r2SCAN+SOC gives holes in wurtzite BeS a Seebeck coefficient α for a doping density of 1e+18/cm³ at 900 K of 703 uV/K, a Seebeck coefficient α for a doping density of 1e+19/cm³ at 900 K of 505 uV/K, a Seebeck coefficient α for a doping density of 1e+20/cm³ at 900 K of 311 uV/K and a Seebeck coefficient α for a doping density of 1e+21/cm³ at 900 K of 142 uV/K.
r2SCAN+SOC gives holes in rhombohedral TaBa3NaO6 [R-3c, No. 167] (remark: The holes are so heavy that they may hop rather than move in bands, which the calculation assumes) a Seebeck coefficient α for a doping density of 1e+18/cm³ at 900 K of 862 uV/K, a Seebeck coefficient α for a doping density of 1e+19/cm³ at 900 K of 663 uV/K, a Seebeck coefficient α for a doping density of 1e+20/cm³ at 900 K of 465 uV/K and a Seebeck coefficient α for a doping density of 1e+21/cm³ at 900 K of 267 uV/K.
r2SCAN+SOC predicts that holes in monoclinic CsNa2Be6B5O15 [C2, No. 5] (remark: The holes are so heavy that they may hop rather than move in bands, which the calculation assumes) has a Seebeck coefficient α for a doping density of 1e+18/cm³ at 900 K of 835 uV/K, a Seebeck coefficient α for a doping density of 1e+19/cm³ at 900 K of 637 uV/K, a Seebeck coefficient α for a doping density of 1e+20/cm³ at 900 K of 438 uV/K and a Seebeck coefficient α for a doping density of 1e+21/cm³ at 900 K of 240 uV/K.
HSE06+SOC predicts that electrons in tetragonal Ga2CuAgSe4 [I-4, No. 82] has a Seebeck coefficient α for a doping density of 1e+18/cm³ at 900 K of -372 uV/K, a Seebeck coefficient α for a doping density of 1e+19/cm³ at 900 K of -187 uV/K and a Seebeck coefficient α for a doping density of 1e+20/cm³ at 900 K of -66 uV/K.
r2SCAN+SOC gives holes in cubic Sc4Au3LaO12 [Im-3, No. 204] a Seebeck coefficient α for a doping density of 1e+18/cm³ at 900 K of 825 uV/K, a Seebeck coefficient α for a doping density of 1e+19/cm³ at 900 K of 627 uV/K, a Seebeck coefficient α for a doping density of 1e+20/cm³ at 900 K of 428 uV/K and a Seebeck coefficient α for a doping density of 1e+21/cm³ at 900 K of 228 uV/K.
r2SCAN+SOC predicts that electrons in ZrOSe [P213] has a Seebeck coefficient α for a doping density of 1e+18/cm³ at 900 K of -774 uV/K, a Seebeck coefficient α for a doping density of 1e+19/cm³ at 900 K of -575 uV/K, a Seebeck coefficient α for a doping density of 1e+20/cm³ at 900 K of -377 uV/K and a Seebeck coefficient α for a doping density of 1e+21/cm³ at 900 K of -184 uV/K.
r2SCAN+SOC predicts that electrons in monoclinic ordered LaGa0.5Al0.5O3 [C2/m, No. 12] has a Seebeck coefficient α for a doping density of 1e+18/cm³ at 900 K of -599 uV/K, a Seebeck coefficient α for a doping density of 1e+19/cm³ at 900 K of -402 uV/K, a Seebeck coefficient α for a doping density of 1e+20/cm³ at 900 K of -212 uV/K and a Seebeck coefficient α for a doping density of 1e+21/cm³ at 900 K of -70 uV/K.
r2SCAN+SOC gives electrons in K2Si4O9 [P63/m] a Seebeck coefficient α for a doping density of 1e+18/cm³ at 900 K of -538 uV/K, a Seebeck coefficient α for a doping density of 1e+19/cm³ at 900 K of -342 uV/K and a Seebeck coefficient α for a doping density of 1e+20/cm³ at 900 K of -160 uV/K.
HSE06+SOC predicts that electrons in triclinic Y2BaSi2O7F2 [P-1, No. 2] has a Seebeck coefficient α for a doping density of 1e+18/cm³ at 900 K of -617 uV/K, a Seebeck coefficient α for a doping density of 1e+19/cm³ at 900 K of -420 uV/K, a Seebeck coefficient α for a doping density of 1e+20/cm³ at 900 K of -234 uV/K and a Seebeck coefficient α for a doping density of 1e+21/cm³ at 900 K of -104 uV/K.
r2SCAN+SOC predicts that electrons in B3 BeTe has a Seebeck coefficient α for a doping density of 1e+18/cm³ at 900 K of -648 uV/K, a Seebeck coefficient α for a doping density of 1e+19/cm³ at 900 K of -450 uV/K, a Seebeck coefficient α for a doping density of 1e+20/cm³ at 900 K of -258 uV/K and a Seebeck coefficient α for a doping density of 1e+21/cm³ at 900 K of -105 uV/K.
r2SCAN+SOC predicts that electrons in KSb2 [C2/m] (remark: The undoped crystal's own electrons and holes change the coefficient by 10 μV/K or more up to 10¹⁸ per cm³ at 600 K and up to 10¹⁹ at 900 K, and the second set's often at heavier doping and lower temperature too. Those values hang on the gap, and on giving electrons and holes the same relaxation time. r2SCAN usually makes a gap too narrow. HSE06 gives these bands a gap of 0.64 eV) has a Seebeck coefficient α for a doping density of 1e+18/cm³ at 900 K of -154 uV/K, a Seebeck coefficient α for a doping density of 1e+19/cm³ at 900 K of -250 uV/K, a Seebeck coefficient α for a doping density of 1e+20/cm³ at 900 K of -196 uV/K and a Seebeck coefficient α for a doping density of 1e+21/cm³ at 900 K of -89 uV/K.
HSE06+SOC predicts that holes in beta-Mo2ZrO8 has a Seebeck coefficient α for a doping density of 1e+18/cm³ at 900 K of 839 uV/K, a Seebeck coefficient α for a doping density of 1e+19/cm³ at 900 K of 640 uV/K, a Seebeck coefficient α for a doping density of 1e+20/cm³ at 900 K of 442 uV/K and a Seebeck coefficient α for a doping density of 1e+21/cm³ at 900 K of 246 uV/K.
r2SCAN+SOC predicts that electrons in orthorhombic AsO2 [Pnma, No. 62] has a Seebeck coefficient α for a doping density of 1e+18/cm³ at 900 K of -719 uV/K, a Seebeck coefficient α for a doping density of 1e+19/cm³ at 900 K of -520 uV/K, a Seebeck coefficient α for a doping density of 1e+20/cm³ at 900 K of -324 uV/K and a Seebeck coefficient α for a doping density of 1e+21/cm³ at 900 K of -139 uV/K.
HSE06+SOC predicts that electrons in triclinic CaSrAs2O7 [P-1, No. 2] has a Seebeck coefficient α for a doping density of 1e+18/cm³ at 900 K of -541 uV/K, a Seebeck coefficient α for a doping density of 1e+19/cm³ at 900 K of -344 uV/K and a Seebeck coefficient α for a doping density of 1e+20/cm³ at 900 K of -162 uV/K.
HSE06+SOC gives electrons in Cu2ZnIn2S5 [Cm] a Seebeck coefficient α for a doping density of 1e+18/cm³ at 900 K of -415 uV/K, a Seebeck coefficient α for a doping density of 1e+19/cm³ at 900 K of -226 uV/K and a Seebeck coefficient α for a doping density of 1e+20/cm³ at 900 K of -83 uV/K.
HSE06+SOC gives holes in FeNbSb half-Heusler a Seebeck coefficient α for a doping density of 1e+18/cm³ at 900 K of 768 uV/K, a Seebeck coefficient α for a doping density of 1e+19/cm³ at 900 K of 607 uV/K, a Seebeck coefficient α for a doping density of 1e+20/cm³ at 900 K of 410 uV/K and a Seebeck coefficient α for a doping density of 1e+21/cm³ at 900 K of 220 uV/K.